First-principles data

Within the study of doping limits (r²SCAN+rVV10, against HSE06's band edges), Hg2Cd2TeS3 (Cmm2) is found to have an n-type Fermi-level limit below EC of -0.49 eV. Within the study of doping limits (r²SCAN, against HSE06's band edges), Ru3SeS5 (Pmn21) is found to have an n-type Fermi-level limit below EC of -0.75 eV and a p-type pinning energy relative to the VBM of -0.66 eV. Within the study of doping limits (r²SCAN+rVV10, against HSE06's band edges), Li2LuYTe4 (P2/m) is found to have an n-type Fermi-level limit below EC of -0.60 eV. Within the study of doping limits (r²SCAN, against HSE06's band edges), Cs3La4AgTe8 (R3m) is found to have an n-type Fermi-level limit below EC of 0.79 eV. Sc2Se3 (Fddd) was studied in the study of doping limits (r²SCAN, against HSE06's band edges), where its n-type Fermi-level limit below EC equals -0.74 eV and its p-type pinning energy relative to the VBM equals 0.16 eV. Within the study of doping limits (r²SCAN+rVV10, against HSE06's band edges), Ag2HgSiSe3S (Cm) is found to have an n-type Fermi-level limit below EC of 0.35 eV. Within the study of doping limits (r²SCAN+rVV10, against HSE06's band edges), ordered Mg0.2Hg0.4Cd0.4Te (I-4m2) is found to have an n-type Fermi-level limit below EC of -0.11 eV and a p-type pinning energy relative to the VBM of -0.05 eV. ordered NaMg2In0.8Ga0.2Te4 (P21) was studied in the study of doping limits (r²SCAN+rVV10, against HSE06's band edges), where its n-type Fermi-level limit below EC equals 1.03 eV, its p-type pinning energy relative to the VBM equals 1.12 eV and its lower of the n-type and p-type doping limits equals 1.03 eV. M-type lutetium orthotantalate (C2/c) was studied in the study of doping limits (r²SCAN, against HSE06's band edges), where its n-type Fermi-level limit below EC equals 0.53 eV and its p-type pinning energy relative to the VBM equals 1.24 eV. Within the study of doping limits (r²SCAN, against HSE06's band edges), ordered Cd0.5Zn0.5SnO3 (Pmc21) is found to have an n-type Fermi-level limit below EC of -1.02 eV and a p-type pinning energy relative to the VBM of 2.01 eV. Ga2Ti2O7 (P21/c) was studied in the study of doping limits (r²SCAN, against HSE06's band edges), where its n-type Fermi-level limit below EC equals 1.04 eV and its p-type pinning energy relative to the VBM equals 1.90 eV. NaSrSb (P-62m) was studied in the study of doping limits (r²SCAN, against HSE06's band edges), where its n-type Fermi-level limit below EC equals -0.40 eV. Within the study of doping limits (r²SCAN, against HSE06's band edges), GeSi7 (Pmma) is found to have an n-type Fermi-level limit below EC of -1.28 eV and a p-type pinning energy relative to the VBM of -1.44 eV. Within the study of doping limits (r²SCAN+rVV10, against HSE06's band edges), SrY2Te4 (P2/m) is found to have an n-type Fermi-level limit below EC of -0.45 eV, a p-type pinning energy relative to the VBM of 0.40 eV and a larger of the doping-limit offsets EC − E_lim(n) and E_lim(p) − EV of 0.40 eV. Within the study of doping limits (r²SCAN, against HSE06's band edges), LaZnAsO (R-3m) is found to have an n-type Fermi-level limit below EC of 0.46 eV. Cu2HgSiTe2S2 (C2) was studied in the study of doping limits (r²SCAN, against HSE06's band edges), where its n-type Fermi-level limit below EC equals 0.65 eV, its p-type pinning energy relative to the VBM equals -0.27 eV and its lower of the n-type and p-type doping limits equals -0.27 eV. Within the study of doping limits (r²SCAN, against HSE06's band edges), ordered Hg0.5Cd0.5O (R-3m) is found to have an n-type Fermi-level limit below EC of -1.12 eV, a p-type pinning energy relative to the VBM of -0.09 eV and a lower of the n-type and p-type doping limits of -1.12 eV. Within the study of doping limits (r²SCAN, against HSE06's band edges), ordered Mg0.9375Cd0.0625O (Cmmm) is found to have an n-type Fermi-level limit below EC of 2.02 eV and a p-type pinning energy relative to the VBM of 0.48 eV. Within the study of doping limits (r²SCAN, against HSE06's band edges), InGa2O3N (C2/m) is found to have an n-type Fermi-level limit below EC of -0.89 eV and a p-type pinning energy relative to the VBM of 2.57 eV. YZnAsO (P4/nmm) was studied in the study of doping limits (r²SCAN+rVV10, against HSE06's band edges), where its n-type Fermi-level limit below EC equals 0.88 eV and its p-type pinning energy relative to the VBM equals -0.62 eV. BaBiO2(IO3) (Cmc21) was studied in the study of doping limits (r²SCAN, against HSE06's band edges), where its n-type Fermi-level limit below EC equals 1.43 eV. Within the study of doping limits (r²SCAN+rVV10, against HSE06's band edges), Rb2GaSb2 (Pnma) is found to have an n-type Fermi-level limit below EC of -0.26 eV and a p-type pinning energy relative to the VBM of -0.44 eV. KInGe4Se10 (I-4) was studied in the study of doping limits (r²SCAN+rVV10, against HSE06's band edges), where its n-type Fermi-level limit below EC equals 0.86 eV. Within the study of doping limits (r²SCAN, against HSE06's band edges), CsAlTe2 (C2/c) is found to have an n-type Fermi-level limit below EC of 0.32 eV.